DFT results

CrSnF₇ (chromium tin fluoride) (P2₁)
functional: r2SCAN+U+rVV10
V/N: 12.9 A^3/atom

AlVO(BO3) (Pnma)
functional: r2SCAN+U
G-modulus: 93 GPa
tensile modulus: 239 GPa

rutile SnO₂, (210) surface
functional: r2SCAN meta-GGA
surface energy σ: 1.61 J m-2

ZnAl₂SnO₆ (zinc aluminum tin oxide) (Pna2₁)
functional: r2SCAN+rVV10
net spin moment: 0.00 μB/atom

Mn₄NiRhGaSi (Pmm2), double counting: fixed, kelvin: 600
functional: r2SCAN+DMFT at 600 K with a fixed double counting, paramagnetic
paramagnetic DMFT band gap: 0.0 eV
largest equal-time local moment along one axis in DMFT: 3.34 μB

Sc₃Ni₂₀P₆ (scandium nickel phosphide) (Fm-3m)
functional: linear response in r2SCAN
e-ph coupling parameter λ from the r²SCAN meta-GGA: 0.31

ScTi₃N₅ (scandium titanium nitride) (Cmcm)
functional: r2SCAN meta-GGA
formation energy from the elements: -1.67 eV per atom

CoInTeO₅ (P3)
functional: r2SCAN+U+rVV10
calculated density: 6.38 g/cm^3
formation energy ΔEcp relative to the most competing phases: 101 meV atom⁻¹

Th₂HfZr₃Se₆S₆ (P1)
functional: r2SCAN+rVV10
formation energy from the elements: -1.79 eV per atom

BiPtAlSe₄ (bismuth platinum aluminum selenide) (P4/nmm)
functional: r2SCAN+rVV10
calculated energy band gap: 0.00 eV

LaPd₂VO₆ (lanthanum palladium vanadium oxide) (P-1)
functional: r2SCAN meta-GGA
net spin moment: 0.00 μB/atom

SnTc₂O₆ (tin technetium oxide) (P4₂/mnm)
functional: HSE06 hybrid DFT
calculated lowest direct bandgap: 2.57 eV
calculated density: 6.68 g/cm^3
formation energy ΔEcp relative to the most competing phases: 17 meV atom⁻¹

Ti₂FeCoSi (titanium iron cobalt silicide) (P1)
functional: r2SCAN meta-GGA
formation energy from the elements: -0.51 eV per atom

AuInHfO₅ (gold indium hafnium oxide) (C2/m)
functional: r2SCAN meta-GGA
calculated density: 7.52 g/cm^3
formation energy ΔEcp relative to the most competing phases: 144 meV atom⁻¹
atomisation energy per atom: 5.22 eV per atom

Gd2Mg2O5 (Cmcm)
functional: r2SCAN meta-GGA
calculated density: 6.59 g/cm^3
formation energy ΔEcp relative to the most competing phases: 166 meV atom⁻¹
atomisation energy per atom: 6.08 eV per atom

WMo2N6 (R32)
functional: r2SCAN meta-GGA
formation energy from the elements: -0.39 eV per atom